We ran r2SCAN on trigonal potassium dithionate (K₂S₂O₆) (P321, no. 150) and found that its shear modulus is 10.0 GPa, its Young's modulus (Y) is 24.6 GPa, its transverse contraction ratio is 0.23, its density is 2.28 g/cm^3, its B is 15.2 GPa and its universal anisotropy index A^U is 0.32. Measurements on it find a density of 2.277 g/cm³. We ran r2SCAN on tetragonal manganese iron copper nitride (Mn₂FeCuN) (P4/mmm, no. 123) and found that its magnetization M is 1.93 Bohr magnetons per atom. We ran r2SCAN+SOC on rhombohedral Ga₃O₃(PO₄) (R3m, no. 160) and found that its valence-band spin splitting Δ_v is 0.00 meV and its spin splitting Δ_CB is 0.00 meV. When C14 Ti₂Ni₃Si is calculated with r2SCAN, the titanium 3d occupation number per atom is 2.9, the occupied Ti 3d band center relative to the Fermi level is -1.99 eV, the nickel 3d occupation number per atom is 8.8, the occupied Ni 3d band center relative to the Fermi level is -2.60 eV, the silicon 3p occupation number per atom is 3.3 and the occupied Si 3p band center relative to the Fermi level is -4.29 eV.